{"compound": "amorphous In-Ga-O with In:Ga = 1:5", "system": "Ga atom (bonded to 4 O and 1 H; to 4 O without the defect; 2.11 Å from the defect) at an O vacancy holding one H (charge -1; as H on metal; the missing O was bonded to 1 In and 2 Ga; nearest metals Ga at 1.3 Å, Ga at 1.8 Å, In at 2.4 Å, Ga at 3.1 Å and Ga at 3.6 Å)", "method": "LAK on r2SCAN geometries", "remark": "such values missed their lab check; a learned potential made the glass; the structure isn't a minimum in HSE06; it may ionize in a larger cell; metals trap two of the electrons, and in HSE06 such forms are almost never as stable as charge +1", "⁷¹Ga C_Q [MHz]": -17.4}
{"compound": "amorphous Ga-Zn-O with Ga:Zn = 1:1", "system": "Ga atom (bonded to 4 O; 2.84 Å from the defect) at an O vacancy (charge 0; the missing O was bonded to 1 Ga and 2 Zn; nearest metals Ga at 1.5 Å, Zn at 1.8 Å, Zn at 2.1 Å, Ga at 2.8 Å and Ga at 3.3 Å)", "method": "r2SCAN", "remark": "such values missed their lab check; a learned potential made the glass", "⁷¹Ga C_Q [MHz]": 23.1, "asymmetry parameter η of the electric field gradient tensor": 0.49}
{"compound": "amorphous InGaZnO_x (In/Ga/Zn molar ratio 2/1/2)", "system": "Ga atom (bonded to 5 O; 3.99 Å from the defect) at an O vacancy holding one H (charge +1; as H on metal; the missing O was bonded to 1 In and 3 Zn; nearest metals Zn at 1.9 Å, Zn at 2.3 Å, Zn at 2.5 Å, In at 2.8 Å and Zn at 3.8 Å)", "method": "HSE06 on r2SCAN geometries", "remark": "such values missed their lab check; a learned potential made the glass; the sign means little, as η is near 1", "⁷¹Ga C_Q [MHz]": 16.6}
{"compound": "amorphous InGaZnO_x (In/Ga/Zn molar ratio 3/2/1)", "system": "Ga atom (bonded to 4 O at 1.82 to 1.89 Å), defect-free, quenched sample 6", "method": "r2SCAN with semicore states", "remark": "such values missed their lab check; a learned potential made the glass", "⁷¹Ga C_Q [MHz]": 15.0}
{"compound": "amorphous InGaZnO_x (In/Ga/Zn molar ratio 10/1/1)", "system": "Ga atom (bonded to 5 O; 3.50 Å from the defect) at interstitial H (charge -1; as H on metal; nearest metals In at 1.8 Å, Zn at 2.7 Å, In at 2.9 Å, In at 3.3 Å and Ga at 3.3 Å)", "method": "r2SCAN", "remark": "such values missed their lab check; a learned potential made the glass; the structure isn't a minimum in HSE06; usually not the lowest form at this charge", "⁷¹Ga C_Q [MHz]": 22.5, "asymmetry parameter η of the electric field gradient tensor": 0.49}
{"compound": "amorphous In-Ga oxide (In:Ga = 2:1)", "system": "Ga atom (with a share of the trapped electrons; neighbours O at 1.90, 1.91, 2.07 and 2.12 Å; nearest metal Ga at 2.60 Å; 1.85 Å from the defect) at an O vacancy holding one H (charge -1; as H on metal; the missing O was bonded to 1 In and 2 Ga; nearest metals Ga at 1.8 Å, Ga at 2.0 Å, In at 2.4 Å, Ga at 2.8 Å and In at 3.1 Å)", "method": "LAK on r2SCAN geometries", "remark": "such values missed their lab check; a learned potential made the glass; it may ionize in a larger cell; metals trap two of the electrons, and in HSE06 such forms are almost never as stable as charge +1", "⁷¹Ga C_Q [MHz]": -23.0, "asymmetry parameter η of the electric field gradient tensor": 0.35}
{"compound": "amorphous InGaZnO_x (In/Ga/Zn molar ratio 3/1/2)", "system": "Ga atom (bonded to 4 O; 3.51 Å from the defect) at an O vacancy (charge +2; the missing O was bonded to 4 In; nearest metals In at 2.3 Å, In at 2.4 Å, In at 2.5 Å, In at 2.6 Å and Ga at 3.5 Å)", "method": "r2SCAN", "remark": "such values missed their lab check; a learned potential made the glass; the sign means little, as η is near 1", "⁷¹Ga C_Q [MHz]": 15.2, "asymmetry parameter η of the electric field gradient tensor": 0.99}
{"compound": "amorphous In-Ga-Zn oxide (In:Ga:Zn = 1:3:6)", "system": "Ga atom (bonded to 4 O; 3.59 Å from the defect) at an O vacancy with one H 3.7 Å away (charge -1; as H on metal; the missing O was bonded to 1 Ga and 3 Zn; the metals nearest to the vacant site are Ga at 1.3 Å, Ga at 1.7 Å, Zn at 2.3 Å, Zn at 3.3 Å and Zn at 3.4 Å)", "method": "r2SCAN", "remark": "such values missed their lab check; a learned potential made the glass; metals trap two of the electrons, and in HSE06 such forms are almost never as stable as charge +1", "⁷¹Ga C_Q [MHz]": 8.5, "asymmetry parameter η of the electric field gradient tensor": 0.60}
{"compound": "amorphous InGaZnO_x (In/Ga/Zn molar ratio 1/3/2)", "system": "Ga atom (bonded to 5 O; 3.72 Å from the defect) at an O vacancy (charge +2; the missing O was bonded to 1 In, 1 Ga and 2 Zn; nearest metals Ga at 1.9 Å, Zn at 2.3 Å, Zn at 2.3 Å, In at 2.8 Å and Zn at 3.4 Å)", "method": "LAK on r2SCAN geometries", "remark": "such values missed their lab check; a learned potential made the glass", "⁷¹Ga C_Q [MHz]": -12.8}
{"compound": "amorphous InGaZnO_x (In/Ga/Zn molar ratio 1/4/1)", "system": "Ga atom (with a share of the trapped electrons; neighbours O at 1.83 and 1.95 Å; H at 2.14 Å; nearest metal In at 2.68 Å; 2.06 Å from the defect) at an O vacancy holding one H (charge -1; as H on metal; the missing O was bonded to 3 Ga; nearest metals Ga at 1.5 Å, Ga at 2.1 Å, Ga at 2.4 Å, Ga at 3.7 Å and Ga at 3.8 Å)", "method": "LAK on r2SCAN geometries", "remark": "such values missed their lab check; a learned potential made the glass; metals trap two of the electrons, and in HSE06 such forms are almost never as stable as charge +1; the sign means little, as η is near 1", "⁷¹Ga C_Q [MHz]": -44.0, "asymmetry parameter η of the electric field gradient tensor": 0.90}
{"compound": "amorphous Ga-Zn-O with Ga:Zn = 2:1", "system": "Ga atom (bonded to 4 O; 3.20 Å from the defect) at an O vacancy holding two H (charge 0; as two H on metals; the missing O was bonded to 2 Ga and 2 Zn; nearest metals Zn at 1.7 Å, Ga at 2.0 Å, Ga at 2.2 Å, Zn at 2.4 Å and Zn at 3.5 Å)", "method": "HSE06 on r2SCAN geometries", "remark": "such values missed their lab check; a learned potential made the glass", "⁷¹Ga C_Q [MHz]": 16.7}
{"compound": "amorphous Ga-Zn-O with Ga:Zn = 5:1", "system": "Ga atom (bonded to 5 O at 1.85 to 2.25 Å), defect-free, quenched sample 5", "method": "LAK on r2SCAN geometries", "remark": "such values missed their lab check; a learned potential made the glass; the sign means little, as η is near 1", "⁷¹Ga C_Q [MHz]": 20.2}
{"compound": "amorphous In-Ga-O with In:Ga = 1:2", "system": "Ga atom (bonded to 4 O; 3.49 Å from the defect) at interstitial H (charge -1; as a hydroxyl; nearest metals Ga at 2.5 Å, Ga at 2.6 Å, In at 2.9 Å, In at 3.1 Å and Ga at 3.3 Å)", "method": "HSE06 on r2SCAN geometries", "remark": "such values missed their lab check; a learned potential made the glass; it may ionize in a larger cell; metals trap two of the electrons, and in HSE06 such forms are almost never as stable as charge +1", "⁷¹Ga C_Q [MHz]": 15.2}
{"compound": "amorphous Ga-Zn oxide (Ga:Zn = 1:5)", "system": "Ga atom (bonded to 4 O at 1.83 to 1.91 Å), defect-free, quenched sample 4", "method": "LAK on r2SCAN geometries", "remark": "such values missed their lab check; a learned potential made the glass", "⁷¹Ga C_Q [MHz]": 16.6}
{"compound": "Ga2O3 in the amorphous state", "system": "Ga atom (bonded to 4 O; to 5 O without the defect; 2.49 Å from the defect) at an O vacancy (charge +2; the missing O was bonded to 3 Ga; nearest metals Ga at 1.6 Å, Ga at 2.5 Å, Ga at 2.7 Å, Ga at 3.2 Å and Ga at 3.3 Å)", "method": "r2SCAN", "remark": "such values missed their lab check; a learned potential made the glass", "⁷¹Ga C_Q [MHz]": -17.8, "asymmetry parameter η of the electric field gradient tensor": 0.42}
{"compound": "amorphous InGaZnO_x (In/Ga/Zn molar ratio 3/1/1)", "system": "Ga atom (bonded to 4 O; 2.57 Å from the defect) at interstitial H (charge -1; as a hydroxyl; nearest metals Ga at 2.6 Å, Ga at 2.7 Å, In at 2.7 Å, In at 2.8 Å and In at 3.2 Å)", "method": "LAK on r2SCAN geometries", "remark": "such values missed their lab check; a learned potential made the glass; metals trap two of the electrons, and in HSE06 such forms are almost never as stable as charge +1", "⁷¹Ga C_Q [MHz]": -15.4}
{"compound": "amorphous InGaZnO4", "system": "Ga atom (bonded to 4 O; 3.65 Å from the defect) at an O vacancy with one H 2.3 Å away (charge -1; as H on metal; the missing O was bonded to 3 In and 1 Ga; the metals nearest to the vacant site are In at 1.9 Å, In at 1.9 Å, Ga at 2.1 Å, In at 2.6 Å and Ga at 3.6 Å)", "method": "r2SCAN", "remark": "such values missed their lab check; a learned potential made the glass; it may ionize in a larger cell; metals trap two of the electrons, and in HSE06 such forms are almost never as stable as charge +1", "⁷¹Ga C_Q [MHz]": 11.6, "asymmetry parameter η of the electric field gradient tensor": 0.35}
{"compound": "amorphous InGaZnO_x (In/Ga/Zn molar ratio 1/1/2)", "system": "Ga atom (bonded to 4 O at 1.80 to 1.89 Å) (the 3rd highest in coupling of 3 such), defect-free, quenched sample 8", "method": "r2SCAN with semicore states", "remark": "such values missed their lab check; a learned potential made the glass", "⁷¹Ga C_Q [MHz]": -21.2}
{"compound": "amorphous InGaZnO_x (In/Ga/Zn molar ratio 2/3/1)", "system": "Ga atom (bonded to 4 O; 3.27 Å from the defect) at an O vacancy holding two H (charge 0; as two H on metals; the missing O was bonded to 1 In and 2 Ga; nearest metals In at 1.9 Å, Ga at 2.0 Å, Ga at 2.5 Å, Ga at 3.2 Å and Ga at 3.6 Å)", "method": "r2SCAN", "remark": "such values missed their lab check; a learned potential made the glass; includes a lasting rearrangement of the glass", "⁷¹Ga C_Q [MHz]": 20.6, "asymmetry parameter η of the electric field gradient tensor": 0.29}
{"compound": "amorphous InGaZnO_x (In/Ga/Zn molar ratio 2/1/1)", "system": "Ga atom (bonded to 5 O; 3.08 Å from the defect) at an O vacancy holding one H (charge +1; as H on metal; the missing O was bonded to 3 In; nearest metals In at 1.9 Å, In at 2.1 Å, In at 2.3 Å, In at 3.1 Å and Ga at 3.3 Å)", "method": "r2SCAN", "remark": "such values missed their lab check; a learned potential made the glass", "⁷¹Ga C_Q [MHz]": 15.4, "asymmetry parameter η of the electric field gradient tensor": 0.09}
{"compound": "amorphous Ga-Zn-O with Ga:Zn = 1:2", "system": "Ga atom (bonded to 4 O; 3.00 Å from the defect) at an O vacancy (charge 0; the missing O was bonded to 1 Ga and 3 Zn; nearest metals Zn at 1.7 Å, Zn at 1.8 Å, Zn at 1.9 Å, Ga at 3.0 Å and Zn at 3.2 Å)", "method": "LAK on r2SCAN geometries", "remark": "such values missed their lab check; a learned potential made the glass; includes a lasting rearrangement of the glass", "⁷¹Ga C_Q [MHz]": 18.4}
{"compound": "amorphous InGaZnO_x (In/Ga/Zn molar ratio 2/1/3)", "system": "Ga atom (bonded to 4 O; to 5 O without the defect; 3.84 Å from the defect) at an O vacancy (charge +2; the missing O was bonded to 3 In and 1 Zn; nearest metals In at 2.1 Å, In at 2.4 Å, In at 2.7 Å, Zn at 2.8 Å and Zn at 3.4 Å)", "method": "LAK on r2SCAN geometries", "remark": "such values missed their lab check; a learned potential made the glass; includes a lasting rearrangement of the glass", "⁷¹Ga C_Q [MHz]": 23.7}
{"compound": "amorphous In-Ga-O with In:Ga = 1:1", "system": "Ga atom (with a share of the trapped electrons; neighbours O at 1.88, 1.96, 2.00 and 2.22 Å; nearest metal In at 2.86 Å; 1.57 Å from the defect) at an O vacancy with one H 2.1 Å away (charge -1; as H on metal; the missing O was bonded to 2 In and 1 Ga; the metals nearest to the vacant site are Ga at 1.6 Å, In at 2.0 Å, In at 2.2 Å, In at 3.7 Å and Ga at 3.7 Å)", "method": "LAK on r2SCAN geometries", "remark": "such values missed their lab check; a learned potential made the glass; it may ionize in a larger cell; metals trap two of the electrons, and in HSE06 such forms are almost never as stable as charge +1", "⁷¹Ga C_Q [MHz]": -21.5, "asymmetry parameter η of the electric field gradient tensor": 0.65}
{"compound": "amorphous InGaZnO_x (In/Ga/Zn molar ratio 5/1/3)", "system": "Ga atom (bonded to 4 O; to 5 O without the defect; 3.56 Å from the defect) at an O vacancy holding one H (charge -1; as H on metal; the missing O was bonded to 2 In and 2 Zn; nearest metals In at 1.6 Å, In at 2.0 Å, Zn at 2.1 Å, Zn at 3.2 Å and Zn at 3.5 Å)", "method": "LAK on r2SCAN geometries", "remark": "such values missed their lab check; a learned potential made the glass; metals trap two of the electrons, and in HSE06 such forms are almost never as stable as charge +1", "⁷¹Ga C_Q [MHz]": 11.1}